DFT results

Task: estimate the r2SCAN+rVV10 result for Sc2BCl [R-3m].
Answer: computed Eg 0.00 eV

Q: What does DFT (r2SCAN) give for Cu3FeF6 [P-31m]?
A: The computed Eg is 0.49 eV.

Q: What does hybrid DFT (HSE06) give for Li2TiS3 [C2/m]?
A: The computed Eg is 1.63 eV.

Q: What does hybrid DFT (HSE06) give for AgInS2 [R-3m]?
A: The computed Eg is 1.04 eV.
When AgInS2 (phase not stated) is measured, the band gap is 1.9 eV (300 K, thermal gap).